First-principles data

Within ωB97M-V/SMD//B3LYP-D4 with no outer waters, aqueous [Ce(C6H8N3O2)(H2O)7]²⁺ (tricapped trigonal prismatic, doublet, ligand bound by 1 amine N and 1 carboxyl O, protonated at ring N; ligand, in any protonation state: L-histidinate) is found to have a WBI(Ce–O_carboxyl) of 0.42, a Ce-N(amine) bond order (Wiberg) of 0.33, a WBI_min(Ce–OH2) of 0.25 and a max Wiberg BO for Ce–aqua bonds of 0.33.